Compound & Space group & Functional & Nearest neighbours (Mn–O) [Å] & Nearest neighbours (Mg–O) [Å] & Nearest neighbours (Bi–O) [Å] \\
\hline
BiMgMn2O6 & R3 & r²SCAN+U & 1.92 & 2.15 & 2.31 \\